Calculated properties

We ran GGA-PBEsol on Cu2ZrSTe2 (C2/m) and found that its bulk elastic modulus is 51 GPa.
When YAg3Ge (P4mm) is calculated with GGA-PBEsol, the bulk elastic modulus is 90 GPa.